Sc₃Se [No. 62] by r²SCAN -> Se-site Vzz -4.29 ×10²¹ V/m², Se quadrupolar asymmetry parameter ηQ 0.98
La₄CBi₂ [No. 11] by r2SCAN+rVV10 -> C-site Vzz 0.71 ×10²¹ V/m², C quadrupolar asymmetry parameter ηQ 0.40